DFT results

* Ag$_{2}$ScInS$_{4}$ (P222$_{1}$), 2/2 superlattice: PBE0 theoretical band gap 3.07 eV
* OsAl2 (Pnma): HSE06 formation energy -0.55 eV/atom